First-principles data

According to PBEsol, Cs₄Zn₂SnSi (space group Amm2, No. 38) has an electron band mass of 0.39 mₑ.
According to PBEsol, Ni₂CuIn (space group Fm3̄m, No. 225) has an average DOS within approximately ±0.2 eV of the Fermi level of 0.596 states/eV per atom, a ⟨vF⟩ of 5.062 10⁵ m/s, an orientationally averaged unscreened plasma frequency of 6.139 eV, a mean ρ0 × λ over crystal directions of 7.479 10⁻¹⁶ Ω m² and an energy relative to the I4/mmm phase of 23.59 meV atom⁻¹.
According to r2SCAN, Pb₃GeSe₄ (space group P4/mmm, No. 123) (remark: without LO-TO splitting) has a highest optical phonon frequency at Γ of 163 1/cm.
According to PBEsol, WV₂SiC₄ (space group P3m1, No. 156) (remark: without LO-TO splitting) has a highest optical phonon frequency at Γ of 755 1/cm.